Simulation summary

According to r2SCAN, interstitial N at the coincidence interface of Si-terminated CoSi2(111) with β-Si3N4(0001) (area per solute 0.49 nm², supercell with 4:1 surface cells, rotation angle 0°, in-plane strains in Si3N4 of -1.2% and -1.2%) (remark: not checked against measurements; an idealized interface, with no sites tried inside the Si3N4; depends on the coverage, as the cell is narrow) has a segregation energy from its most stable form, which pushes one Co off its site into an interstice, in bulk CoSi2 (negative if bound) (most stable site) of -1.71 eV.
At the PBEsol level, interstitial B in the coincidence interface between Ta-terminated WC-type TaN(0001) and Si-terminated CoSi2(111) (area per solute 0.86 nm², supercell with 7:12 surface cells, rotation angle 10.9°, in-plane strains in TaN of -2.2% and -2.2%) (remark: not checked against measurements; an idealized interface, with no sites tried inside the TaN; it's nearly two separate defects in one place) shows a segregation energy from its most stable form, which pushes one Co off its site into an interstice, in bulk CoSi2 (negative if bound) (most stable site) of -1.01 eV.